Computed values

trigonal Zn3S2Se [P31m], (10-10) facet, 5.8 Å film by r2SCAN => ionisation energy 6.41 eV
monoclinic Sn2SSe3 [Cm], nanosheet, 2 layers by LDA (remark: doubtful) => ionisation energy 6.16 eV
tetragonal Hg2SeTe [P-4m2], (100) facet, 11.2 Å film by PBEsol => ionisation energy 4.94 eV
La2Pd2O5 [P42/m], (101) surface, 8.5 Å film by WC => ionisation energy 4.59 eV
Ga3Al2PSb4 [R3m], (11-20) surface, 8.5 Å film by HSE06 => ionisation energy 5.21 eV
HfSnS4, P_{S} (next to 1 Hf and 2 Sn) in a sheet, 6.25% P by HISS (remark: doubtful) => ionisation energy 7.43 eV
KIrS2, slab cut parallel to the (11-20) plane, about 11 Å thick (on the ordered crystal's own axes) by optPBE-vdW => ionisation energy 3.59 eV
Cs2ZnSnTe4 [I-42m], (100) surface, 9.0 Å film by LDA => ionisation energy 5.38 eV